{"compound": "hexagonal InLaPt", "space_group": "P6̄2m", "system": "r²SCAN geometry", "method": "r2SCAN + Boltzmann transport with a constant mean free path", "remark": "this method missed its lab check", "ordinary weak-field Hall coefficient at 295 K (negative if electron-like) (field along a) [×10⁻¹⁰ m³/C]": 0.788, "ordinary weak-field Hall coefficient at 295 K (negative if electron-like) (field along c) [×10⁻¹⁰ m³/C]": 5.29, "ordinary weak-field Hall coefficient at 295 K (negative if electron-like) (averaged over directions) [×10⁻¹⁰ m³/C]": 2.29}
{"compound": "rhombohedral zirconium monochloride (ZrCl)", "space_group": "R3̄m", "method": "r2SCAN+rVV10//rev-vdW-DF2", "remark": "not checked against measurements; its phonons are doubtful", "harmonic free energy of formation at 200 °C (from solid Zr and Cl2 gas at 1 bar) [eV/atom]": -1.365, "harmonic free energy of formation at 300 °C (from solid Zr and Cl2 gas at 1 bar) [eV/atom]": -1.320, "harmonic free energy of formation at 400 °C (from solid Zr and Cl2 gas at 1 bar) [eV/atom]": -1.276}
{"compound": "Si(001)-(2×1) with all other surface sites capped by H", "system": "reaction SiH3* + H* → SiH2* + H2(g) (elimination from an adsorbed fragment; the group's H leaves with the other site's H, and its Si atom bonds to that site) at neighbouring atoms of two dimers in one row (Si-SiH3 and Si-H), A = 2.36 nm² per surface cell", "method": "ωB97M-V//r2SCAN+rVV10", "remark": "not checked against measurements", "reaction energy (to the separated products) [eV]": 1.42, "reaction energy (to the adsorbed products, before desorption) [eV]": 1.34, "desorption energy of the gaseous product [eV]": 0.08}
{"compound": "parallel bilayer of H-WTe2 on H-MoTe2 in AbA AbA stacking", "system": "stacking sequence read from the bottom up, capital letters denote anions, lattice-matched by strain", "method": "optB86b-vdW", "remark": "not checked against measurements", "electrostatic potential step (vacuum above minus below) [mV]": 20.9}
{"compound": "amorphous InGaZnO_x (In/Ga/Zn molar ratio 1/2/1)", "system": "H atom (of a hydroxyl; nearest O at 0.999 and 1.59 Å; its O has Ga at 1.85 Å (which has 4 O), In at 2.13 Å (5 O)) at interstitial H (charge -1; as a hydroxyl; nearest metals Ga at 2.5 Å, Ga at 2.6 Å, Ga at 2.6 Å, In at 2.7 Å and Ga at 3.4 Å)", "method": "HSE06 on r2SCAN geometries", "remark": "such values missed their lab check, which had only other elements; a learned potential made the glass; metals trap two of the electrons, and in HSE06 such forms are almost never as stable as charge +1; includes a lasting rearrangement of the glass", "quadrupole coupling C_Q of ²H [MHz]": 0.190, "field-gradient asymmetry η": 0.09}
{"compound": "H/Si₀.₅Ge₀.₅(100)-(2×1) at a coverage of 1 H per dimer atom", "system": "recoil ejection of SiH from the surface, kick 25° from the outward normal at a random open azimuth to the group SiH as a whole, which has 3 Si-Ge bonds to the surface and whose Si lies 1.47 Å below the highest atom, 1.22 nm² cell at 0 K", "method": "RPBE on r2SCAN geometries", "remark": "not checked against measurements", "frozen-atom removal energy (to take neutral SiH far away with every atom frozen) [eV]": 5.66}
{"compound": "dipolar dissociation (DD) channel e⁻ + ZrHF₃ → F⁻ + [ZrHF₂]⁺ + e⁻ (gas phase)", "method": "ωB97M-V//ωB97X-D3(BJ)", "remark": "not checked against measurements", "thermochemical threshold energy at 0 K [eV]": 11.18}
{"compound": "bare Mo(110) vs. AlN(0001) with every outermost Al atom capped, NH₂:NH₃ = 3:1", "system": "initial uptake of tetrakis(dimethylamido)molybdenum with no inhibitor, partial pressure of the precursor: 10 Pa", "method": "transition-state theory on r2SCAN+rVV10 (no better than guessing on published processes)", "remark": "this method missed its lab check on sticking probabilities; first steps on ideal surfaces, not a film's selectivity; this approach missed its lab check on selectivity; uptake on AlN may be too low; uptake on Mo(110) may be too high", "log10 of the uptake rate on Mo(110) over that on AlN (150 °C)": 20.3, "log10 of the uptake rate on Mo(110) over that on AlN (250 °C)": 18.0, "log10 of the uptake rate on Mo(110) over that on AlN (350 °C)": 16.5}
{"compound": "amorphous Ga2O3", "system": "Ga atom (bonded to 4 O; 3.22 Å from the defect) at an O vacancy (charge 0; the missing O was bonded to 3 Ga; nearest metals Ga at 1.3 Å, Ga at 1.8 Å, Ga at 1.9 Å, Ga at 3.2 Å and Ga at 3.4 Å)", "method": "HSE06 on r2SCAN geometries", "remark": "such values missed their lab check; a learned potential made the glass; includes a lasting rearrangement of the glass", "quadrupole coupling C_Q of ⁷¹Ga [MHz]": 17.4}
{"compound": "pair of neutral Xe and Ta atoms in vacuum", "system": "lowest state found, referenced to the free atoms", "method": "scalar-relativistic LDA", "remark": "not checked against measurements; lacks spin-orbit coupling, which matters here", "interaction energy (1.2 Å apart) [eV]": 135.7, "interaction energy (1.3 Å apart) [eV]": 92.37, "interaction energy (1.4 Å apart) [eV]": 63.08, "interaction energy (1.5 Å apart) [eV]": 42.81, "interaction energy (1.6 Å apart) [eV]": 28.94, "interaction energy (1.8 Å apart) [eV]": 13.11}
{"compound": "step in which adsorbed (CH₃)₃CNH₂ and adsorbed O react to give adsorbed (CH₃)₃CNH and adsorbed OH on Mo(110)", "method": "harmonic transition-state theory on optB88-vdW//rev-vdW-DF2", "remark": "the same calculation in rev-vdW-DF2 missed its lab check on barriers; a lower minimum lies just before the saddle", "log10 of the forward rate constant in s⁻¹ (200 °C, per site at unit coverages)": 3.7, "log10 of the forward rate constant in s⁻¹ (300 °C, per site at unit coverages)": 5.2, "log10 of the forward rate constant in s⁻¹ (400 °C, per site at unit coverages)": 6.3}
{"compound": "MoSi₂ thermal ALD with alternating MoF₆ and SiH₂I₂ pulses, MoF₆ first, on Si-terminated tetragonal MoSi₂(112)", "system": "doses: 10 Pa for 2 s then 100 Pa for 10 s, with 5 s purges", "method": "a mean-field microkinetic model on r2SCAN+rVV10//rev-vdW-DF2 (worse than guessing on published processes)", "remark": "this model missed its lab check; saturation is unsure, as dense layers rebuild the surface; no growth of MoSi2; that may be false, as this functional puts deposition too far uphill", "net Mo growth per cycle (100 °C) [atoms/nm²]": 0.00, "net Si growth per cycle (100 °C) [atoms/nm²]": 0.00}
{"compound": "aqueous-phase deprotonation reaction [Cd(C₃H₄N₂)(H₂O)₅]²⁺ → [Cd(C₃H₃N₂)(H₂O)₅]⁺ + H⁺", "system": "ligand, in any protonation state: pyrazole", "method": "PBE0-D3(BJ)/SMD//B3LYP-D4 with no outer waters and a literature proton hydration energy", "remark": "the same calculation in ωB97M-V/SMD missed its lab check; the method's mean absolute error on like measurements is 4.1 log units", "pKa at 25 °C": 10.3}
{"compound": "unimolecular decomposition of YH₂(g) to YH(g) and H(g)", "method": "CCSD(T)//ωB97X-D3(BJ)", "remark": "not checked against measurements", "bond dissociation energy at 0 K [eV]": 2.47}
{"compound": "clean NiAl(110) slab", "system": "O atom (bonded to C, and to Al of the surface; one of 2 alike) of intact adsorbed Cr(CO)6, adsorption density 1.08 nm⁻²", "method": "r2SCAN ΔSCF on r2SCAN+rVV10 geometries", "remark": "its lab check passed, but had no case like this; at best metastable, as a reacted form is lower", "core-level O 1s binding energy (from the Fermi level, calibrated to one measured line) [eV]": 531.66}
{"compound": "C_O+F near the a-SiO₂/a-InGaZnO₄ interface (model 2)", "system": "6.6 Å from interface 1 on the amorphous InGaZnO₄ side", "method": "HISS", "remark": "one site in one model; includes a wider rearrangement of the stack; an unsure charge correction; not checked against measurements", "binding energy (positive if bound) relative to a free F atom (charge +3 before and after) [eV]": 6.02, "binding energy (positive if bound) relative to a free F atom (Fermi level at the VBM of amorphous InGaZnO4) [eV]": 1.09, "binding energy (positive if bound) relative to a free F atom (Fermi level at mid-gap of amorphous InGaZnO4) [eV]": 2.86, "binding energy (positive if bound) relative to a free F atom (Fermi level at the CBM of amorphous InGaZnO4) [eV]": 2.53}
{"compound": "free-standing (101) slab of polar orthorhombic (Pca21) Hf₀.₅Zr₀.₅O₂ with 8 cation layers", "system": "polar axis c, Hf and Zr in alternate planes, at +3% biaxial strain, with 1 × (OH⁻ added on the positive face and H⁺ added on the negative face) per 39 Å² cell", "method": "r2SCAN+rVV10", "remark": "not checked against measurements", "spacing between cation layers 7 and 8 (counted from the polarization's positive face) [Å]": 1.555}
{"compound": "Ti(N(CH3)2)Cp adsorbed on Si-terminated C54-TiSi2(111)", "method": "rev-vdW-DF2", "shortest bond from adsorbate Ti to surface Si [Å]": 2.59, "shortest bond from adsorbate Ti to surface Ti [Å]": 3.02, "shortest bond from adsorbate N to surface Si [Å]": 1.90, "Ti-N bond length within the adsorbate [Å]": 2.25, "C-N bond length within the adsorbate [Å]": 1.48, "longest Ti-C bond length within the adsorbate [Å]": 2.40}
{"compound": "amorphous InGaZnO₄ surface at a coverage of 6.9 OH per nm²", "system": "O atom (in C6H15O3Si; bonded to C and Si; accepting an H bond from O; one of 2 alike) of the adsorbed product of the step O-H* + Si(OEt)4 → O-Si(OEt)3* + EtOH, adsorption density 0.86 nm⁻²", "method": "PBEsol ΔSCF on r2SCAN+rVV10 geometries", "remark": "not checked against measurements; one small patch, and a learned potential made the glass; the surface is metastable, as it has a lower form; the product may have lower forms", "core-level O 1s binding-energy shift (relative to O bonded to C and Si in gaseous Si(OEt)4) [eV]": -0.48}
{"compound": "the gas-phase dissociation GeH2(CO)⁺ → GeH2 + CO⁺", "method": "ωB97M-V//ωB97X-D3(BJ)", "remark": "not checked against measurements", "dissociation energy at 0 K [eV]": 6.33}
{"compound": "w-MgS with a 180° domain wall on (101̄0)", "system": "IDB* (zigzag) inversion domain wall, biaxial strain +3% normal to the polar axis", "method": "LDA on r2SCAN+rVV10 geometries", "remark": "not checked against measurements", "wall energy [mJ/m²]": 64.4, "barrier for the whole wall to move one step [mJ/m²]": 102.9}
{"compound": "cubic silver (Ag)", "space_group": "Fm3̄m", "system": "In_Ag at the (111) intrinsic stacking fault, with respect to the same site in the bulk", "method": "RPBE on rescaled r2SCAN geometries (VASP)", "remark": "not checked against measurements", "site energy (1.2 Å from the fault's middle, in hexagonal stacking) [eV]": -0.013, "site energy (3.6 Å from the fault's middle, in cubic stacking) [eV]": 0.000}
{"compound": "amorphous InGaZnO_x (In/Ga/Zn molar ratio 3/1/1)", "system": "Ga atom (with a share of the trapped electrons; neighbours O at 1.86, 1.89 and 1.94 Å; nearest metal In at 2.71 Å; 1.7 Å from the defect) at an O vacancy (charge 0; the missing O was bonded to 3 In and 1 Ga; nearest metals In at 1.7 Å, Ga at 1.7 Å, In at 2.6 Å, In at 2.8 Å and In at 3.5 Å)", "method": "LAK on r2SCAN geometries", "remark": "such values missed their lab check; a learned potential made the glass", "quadrupole coupling C_Q of ⁷¹Ga [MHz]": 15.4, "field-gradient asymmetry η": 0.45}
{"compound": "Si dangling bond (backed by three C) with added H near the interface of nitrided SiO2 on the polar faces of 4H-SiC", "system": "0.7 Å into the 4H-SiC from interface 1, the Si face, (0001), of 4H-SiC against nitrided SiO2", "method": "hybrid DFT (HSE06)", "remark": "one site in one model; shallow levels aren't counted; a lower structure may be missing", "stable charge across the gap of 4H-SiC [e]": 0.00}